DFT results

V2CrNaO7 in C2 / r2SCAN+U / electrons per atom (filled shells, Cr 3d): 4.0 / band centre from the valence band top (filled shells, Cr 3d): -2.25 eV / electrons per atom (filled shells, V 3d): 2.9 / band centre from the valence band top (filled shells, V 3d): -4.05 eV / electrons per atom (filled shells, O 2p): 4.8 / band centre from the valence band top (filled shells, O 2p): -3.10 eV
Pt2IrRh2Ni2 in C2/m / r²SCAN / electrons per atom (filled shells, Ni 3d): 8.7 / band centre from the Fermi level (filled shells, Ni 3d): -2.25 eV / electrons per atom (filled shells, Rh 4d): 8.2 / band centre from the Fermi level (filled shells, Rh 4d): -2.96 eV / electrons per atom (filled shells, Ir 5d): 7.9 / band centre from the Fermi level (filled shells, Ir 5d): -3.49 eV
potassium metaarsenate in Pbcn / r²SCAN / electrons per atom (filled shells, K 3p): 6.0 / band centre from the valence band top (filled shells, K 3p): -10.64 eV / electrons per atom (filled shells, As 4s): 0.5 / band centre from the valence band top (filled shells, As 4s): -8.04 eV / electrons per atom (filled shells, As 4p): 1.3 / band centre from the valence band top (filled shells, As 4p): -4.23 eV
MnBi2SbO8 in Cmmm / r2SCAN+U / electrons per atom (filled shells, Sb 5s): 0.7 / band centre from the Fermi level (filled shells, Sb 5s): -9.21 eV / electrons per atom (filled shells, Sb 5p): 1.1 / band centre from the Fermi level (filled shells, Sb 5p): -5.82 eV / electrons per atom (filled shells, O 2p): 5.0 / band centre from the Fermi level (filled shells, O 2p): -3.79 eV
AlNiF5 in Immm / r2SCAN+U / electrons per atom (filled shells, Ni 3d): 8.1 / band centre from the valence band top (filled shells, Ni 3d): -1.77 eV / electrons per atom (filled shells, Al 3p): 0.5 / band centre from the valence band top (filled shells, Al 3p): -4.44 eV / electrons per atom (filled shells, F 2p): 5.7 / band centre from the valence band top (filled shells, F 2p): -2.92 eV
Ti2MnBa3O9 in P63mc / r2SCAN+U / electrons per atom (filled shells, O 2p): 5.1 / band centre from the valence band top (filled shells, O 2p): -2.10 eV
Pd5CuBi2 in Pmma / r²SCAN / electrons per atom (filled shells, Bi 6p): 3.1 / band centre from the Fermi level (filled shells, Bi 6p): -4.23 eV
CsRbCu2Se2 in P21/m / r2SCAN+rVV10 / electrons per atom (filled shells, Cs 5p): 6.0 / band centre from the valence band top (filled shells, Cs 5p): -8.88 eV / electrons per atom (filled shells, Rb 4p): 6.0 / band centre from the valence band top (filled shells, Rb 4p): -11.31 eV / electrons per atom (filled shells, Cu 3d): 9.8 / band centre from the valence band top (filled shells, Cu 3d): -2.12 eV
Mn2TiSi in P4/mmm / r²SCAN / electrons per atom (filled shells, Mn 3d): 5.9 / band centre from the Fermi level (filled shells, Mn 3d): -2.32 eV / electrons per atom (filled shells, Ti 3d): 3.0 / band centre from the Fermi level (filled shells, Ti 3d): -2.29 eV / electrons per atom (filled shells, Si 3p): 3.2 / band centre from the Fermi level (filled shells, Si 3p): -4.24 eV
Pd2TiSb in P4/mmm / r²SCAN / electrons per atom (filled shells, Pd 4d): 9.3 / band centre from the Fermi level (filled shells, Pd 4d): -3.33 eV / electrons per atom (filled shells, Ti 3d): 2.8 / band centre from the Fermi level (filled shells, Ti 3d): -2.07 eV / electrons per atom (filled shells, Sb 5s): 1.6 / band centre from the Fermi level (filled shells, Sb 5s): -10.18 eV
Y2MgZn4Ga3 in P-4m2 / r²SCAN / electrons per atom (filled shells, Ga 4p): 3.2 / band centre from the Fermi level (filled shells, Ga 4p): -2.71 eV
Ca2ScAu2 in P4/mbm / r²SCAN / electrons per atom (filled shells, Sc 3d): 1.9 / band centre from the Fermi level (filled shells, Sc 3d): -1.45 eV / electrons per atom (filled shells, Au 5d): 9.8 / band centre from the Fermi level (filled shells, Au 5d): -5.01 eV